Cu5 S2 Se1 (space group No. 139) / r²SCAN+rVV10 / occupation n_3d per Cu atom: 9.7 / Cu 3d-band center vs. EF (occupied states): -2.68 eV / occupation n_4p per Se atom: 4.8 / Se 4p-band center vs. EF (occupied states): -4.80 eV / occupation n_3p per S atom: 4.7 / S 3p-band center vs. EF (occupied states): -3.58 eV
Co1 Ni2 Zn8 (space group No. 71) / DFT (r2SCAN) / occupation n_3d per Co atom: 8.1 / Co 3d-band center vs. EF (occupied states): -2.10 eV / occupation n_3d per Ni atom: 9.1 / Ni 3d-band center vs. EF (occupied states): -1.76 eV / occupation n_3d per Zn atom: 10 / Zn 3d-band center vs. EF (occupied states): -7.62 eV
Ag2 Ga4 Mg3 (space group No. 12) / DFT (r2SCAN) / occupation n_4d per Ag atom: 9.8 / Ag 4d-band center vs. EF (occupied states): -5.60 eV / occupation n_4s per Ga atom: 1.3 / Ga 4s-band center vs. EF (occupied states): -6.68 eV / occupation n_4p per Ga atom: 2.8 / Ga 4p-band center vs. EF (occupied states): -3.21 eV
HfZr2TaN4 (space group P2/m) / DFT (r2SCAN) / occupation n_5d per Hf atom: 2.3 / Hf 5d-band center vs. EF (occupied states): -5.02 eV / occupation n_4d per Zr atom: 2.5 / Zr 4d-band center vs. EF (occupied states): -4.30 eV / occupation n_5d per Ta atom: 3.3 / Ta 5d-band center vs. EF (occupied states): -4.50 eV
Ir2 Nb5 V1 (space group No. 115) / DFT (r2SCAN) / occupation n_4d per Nb atom: 4.2 / Nb 4d-band center vs. EF (occupied states): -2.51 eV / occupation n_3d per V atom: 3.8 / V 3d-band center vs. EF (occupied states): -1.73 eV / occupation n_5d per Ir atom: 7.8 / Ir 5d-band center vs. EF (occupied states): -3.65 eV
C12H24Ba2Cl2N4NiO18 (space group P-1) / r²SCAN+U+rVV10 / occupation n_5p per Ba atom: 6.0 / barium 5p band centre (filled states only, valence band top at zero): -10.20 eV / occupation n_3d per Ni atom: 8.2 / nickel 3d band centre (filled states only, valence band top at zero): -2.46 eV / occupation n_2p per C atom: 2.1 / carbon 2p band centre (filled states only, valence band top at zero): -5.50 eV
Ac1 Br1 Cr1 O4 (space group No. 12) / DFT (r2SCAN) / occupation n_3d per Cr atom: 3.8 / chromium 3d band centre (filled states only, valence band top at zero): -5.27 eV / occupation n_6d per Ac atom: 1.0 / actinium 6d band centre (filled states only, valence band top at zero): -3.57 eV / occupation n_5f per Ac atom: 0.4 / actinium 5f band centre (filled states only, valence band top at zero): -2.93 eV
BiTiTeO6 (space group P-31c) / DFT (r2SCAN) / occupation n_6s per Bi atom: 1.8 / bismuth 6s band centre (filled states only, valence band top at zero): -10.11 eV / occupation n_6p per Bi atom: 1.2 / bismuth 6p band centre (filled states only, valence band top at zero): -5.96 eV / occupation n_3d per Ti atom: 2.0 / titanium 3d band centre (filled states only, valence band top at zero): -4.88 eV